TiCo2Al2 (I4/mmm), at 6 GPa by DFT-HSE06 (remark: doubtful: it relaxed to a cell whose proportions differ from the given one's by over 8%) -> DOS within ~0.2 eV of EF 0.435 states/eV per atom, near-EF spin polarization -20.60 %, maximum local spin moment 1.825 μB
RuNi₃ (No. 139) by AM05 -> DOS within ~0.2 eV of EF 1.557 states/eV per atom, average band velocity magnitude at EF 2.116 10⁵ m/s
Ni₂Ga (No. 140), at 8 GPa by r²SCAN-L -> DOS within ~0.2 eV of EF 0.707 states/eV per atom
W3MoRh2 (Fmm2) by WC -> DOS within ~0.2 eV of EF 0.989 states/eV per atom
BaSrCu₂ (No. 123) by DFT-r2SCAN -> DOS within ~0.2 eV of EF 0.778 states/eV per atom, average band velocity magnitude at EF 4.596 10⁵ m/s, ħω_p (directional average) 4.529 eV, ħω_p,ab 4.567 eV, ħω_p,c 4.453 eV, ⟨ρλ⟩ (orientational average) 13.31 10⁻¹⁶ Ω m²
CuAl2-type In₂Cu by vdW-DF-C09 -> DOS within ~0.2 eV of EF 0.365 states/eV per atom
ZrHfGe₂Sb₂ (No. 99), on the lattice of ZrNbGe2Sb2 by HISS -> DOS within ~0.2 eV of EF 0.257 states/eV per atom
Ti₂AgPtGa₂ (No. 187) by DFT-r2SCAN -> DOS within ~0.2 eV of EF 0.739 states/eV per atom, ħω_p (directional average) 4.686 eV, ħω_p,ab 3.225 eV, ħω_p,c 6.714 eV, ⟨ρλ⟩ (orientational average) 9.727 10⁻¹⁶ Ω m², in-plane ρλ product 20.71 10⁻¹⁶ Ω m²